{"formula": "InGaZnO4", "sg": "P2/m", "case": "Mn(Ga) center, ordered cation arrangement, net magnetization 2 μB (q = +2), 3 μB (q = +1)", "xc": "r2SCAN + one-dimensional multiphonon theory with HSE06 coupling", "remark": "one charge would lose its carrier to a band; other routes probably dominate; such values missed their lab check badly, and real capture can be far faster", "direct multiphonon capture cross-section at 300 K (electron capture at charge +2) [cm²]": 6.5e-20}